Mg3ZnS4 [P-43m] by MACE-MPA-0 (machine-learned potential) -> ΔEf -1.26 eV atom⁻¹
TaCoNiAl5 [Pmm2] by HSE -> ΔEf -0.30 eV atom⁻¹
YSc2AlN4 [Cm] by RPA@r2SCAN -> ΔEf -1.74 eV atom⁻¹
Li5RhO4 [C2/m] by GGA-PBEsol -> ΔEf -1.63 eV atom⁻¹
Cu2Au2In3Sn [Pmm2] by MS-PBEl (remark: doubtful: it includes the strain energy of another functional's geometry) -> ΔEf -0.12 eV atom⁻¹
Cu6Pb [R-3m] by r²SCAN -> ΔEf 0.16 eV atom⁻¹
AuCuFe2O4 [P-6m2] by SCAN+rVV10 (remark: doubtful: it includes the strain energy of another functional's geometry) -> ΔEf -1.19 eV atom⁻¹
CaCuCl6 [R-3] by SevenNet-0 (machine-learned potential) -> ΔEf -1.01 eV atom⁻¹
chalcopyrite CuInTe2 by PBEsol+D3(BJ) (remark: doubtful: it includes the strain energy of another functional's geometry) -> ΔEf -0.12 eV atom⁻¹; vs measured: formation enthalpy -107.1 kJ/mol, or -0.2775 eV/atom
BeMg7S6Se2 [P3m1] by PET-MAD-S 1.6 (machine-learned potential) -> ΔEf -1.51 eV atom⁻¹
MgCu4In [F-43m] by r2SCAN-L (remark: doubtful: it includes the strain energy of another functional's geometry) -> ΔEf -0.10 eV atom⁻¹
RhAl5 [P-3m1] by PET-OMat-S (machine-learned potential) -> ΔEf -0.26 eV atom⁻¹